LDA run on Ba2PbZr3O9 (C2), ε_biax = +3.6% in the (100) plane (remark: doubtful) finished: hole mass (harmonic mean over directions) = 1.549 m_e
MACE-MPA-0 (machine-learned potential) run on Y4TiSb5 (I4/m) finished: elastic constant C44 = 23.85 GPa, Poisson's ratio (Hill average) = 0.252, longitudinal speed of sound in a polycrystal = 4.286 km/s, transverse speed of sound in a polycrystal = 2.469 km/s, elastic Debye temperature = 268.0 K
SG4 run on BaLaPd2P2 (P-3m1), ε_biax = -2.4% in the (0001) plane finished: density of states within about 0.2 eV of the Fermi level = 0.279 states/eV per atom, energy relative to the unstrained cell = 18.21 meV/atom, mean in-plane stress, positive in tension = -5.716 GPa
rMS-RPBEl run on Pt3Ni4Cu (I4/mmm), pressurized to 5 GPa finished: net magnetic moment = 0.47 μB/atom
HSE06 run on CrMo3C2N2 (P3m1) finished: elastic constant C33 = 889.4 GPa, elastic constant C44 = 300.8 GPa, Poisson's ratio (Hill average) = 0.212, longitudinal speed of sound in a polycrystal = 9.409 km/s, transverse speed of sound in a polycrystal = 5.690 km/s, elastic Debye temperature = 886.1 K
MACE-MPA-0 (machine-learned potential) run on BaHgBi (P6_3/mmc) finished: shear modulus (Hill average) = 4.41 GPa, Young's modulus (Hill average) = 12.50 GPa, elastic constant C11 = 34.43 GPa, elastic constant C12 = 32.08 GPa, elastic constant C13 = 18.33 GPa, elastic constant C33 = 28.97 GPa
PBEsol run on Ti5Ge2Si3 (P2/m), pressurized to 1.5 GPa finished: volume = 14.4 Å³/atom
PBEsol run on Li4OBr2 (I4/mmm), +1% biaxial strain in the (110) plane finished: mean electron effective mass = 0.42 m_e